Computed values

1. Au₄Si(110) surface [I4̄2m], 15.9 Å thin film: HSEsol density of states within about 0.2 eV of the Fermi energy 0.103 states/eV per atom
2. Ge₂Te₃ [P3̄1m], 2D form, 1L: rVV10 density of states within about 0.2 eV of the Fermi energy 0.566 states/eV per atom